First-principles data

compound  symmetry  system  functional  remark  result
Hf2Ta3C5  C2/m  -  r²SCAN  -  volume 11.6 Å³/atom
AlMg$_2$CaN$_3$  P6$_3$mc  -  r²SCAN+rVV10  -  volume 12.4 Å³/atom
Hf$_2$HgLuN$_2$ (10$\bar{1}$1) surface  P6$_3$/mmc  -  r²SCAN  -  surface energy 1.77 J/m2
Li5SbTe  P4/mmm  -  r²SCAN+rVV10  -  magnetic moment 0.00 μB/atom
LiCa7Te8F48  I4mm  (100) surface  r²SCAN  -  ionization potential 7.04 eV
PdLaAsO  P4/nmm  -  r²SCAN  -  volume 18.7 Å³/atom
Sc$_2$CsO$_2$N (0001) surface  P$\bar{3}$m1  -  r²SCAN+rVV10  -  work function 1.40 eV
Ca2Y6Th2Sc2C15  P2/m  (001) surface  r²SCAN  on (001), with the saddle 0.74 eV below the gas  barrier to splitting gaseous N2 in r2SCAN 0.00 eV
CdScSbTe  P4/mmm  -  r²SCAN+rVV10  -  formation energy -0.71 eV/atom
RuY$_2$Si (001) surface  Amm2  -  r²SCAN  -  surface energy 0.99 J/m2
CdCa$_3$O$_4$  Pm$\bar{3}$m  -  r²SCAN  -  density 4.54 g/cm³; energy above competing phases 2 meV/atom; cohesive energy 5.07 eV/atom
CuLi$_2$PO$_4$  Pmn2$_1$  -  HSE06  -  calculated band gap 3.63 eV